Calculated properties

| formula | symmetry | case | functional | remark | V/N [Å³ per atom] |
|---|---|---|---|---|---|
| RbPbTlBr6 | P312, no. 149 | - | PBEsol+D3 | doubtful: it relaxed to a cell whose proportions differ from the given one's by over 8% | 35.9 |
| HfCoV2Ge2 | I4mm, no. 107 | - | r2SCAN | - | 15.1 |
| ordered Na0.5Li0.5AlO2 | R-3m, no. 166 | superlattice period 1 + 1 | LDA | - | 8.5 |
| SnSi2Ge2O9 | C2, no. 5 | - | PBEsol | - | 12.0 |
| YScCuNi | F-43m, no. 216 | - | SevenNet-l3i5 (machine-learned potential) | - | 18.3 |
| ZnInF6 | R-3, no. 148 | - | PBEsol | - | 13.8 |
| BaLaAgS3 | Cmcm, no. 63 | - | r2SCAN | - | 26.4 |
| CsInI2 | C2/c, no. 15 | - | PBEsol | - | 48.7 |
| ordered Ba0.5Sr1.5Zn | P4mm, no. 99 | - | HSE06 | - | 40.3 |
| ordered Ga0.125Al0.875N | P3m1, no. 156 | - | PET-OMAD-S (machine-learned potential) | - | 10.6 |
| Hf4RhIn | P4/mmm | +1.2% biaxial strain in the (001) plane | PBEsol | - | 20.0 |
| BaMgAg2 | R-3m, no. 166 | - | r²SCAN+SOC | - | 28.6 |